Computed values

With DFT (PBEsol), we obtain for the band of the rock of CH3 bonded to C (the 3rd highest in wavenumber of 3 such; one mode per cell) at the reacting site after the step O-H* + Mo(NtBu)2(NMe2)2 → O-Mo(NtBu)2(NMe2)* + HNMe2 on hydroxylated α-cristobalite SiO2(101) (single silanols, 4.9 OH/nm²) (1.6 nm² cell) (remark: such values missed their lab check in r2SCAN+rVV10; the product may have lower forms; less sure, as it couples to atoms that were held) a harmonic wavenumber of 553 cm-1.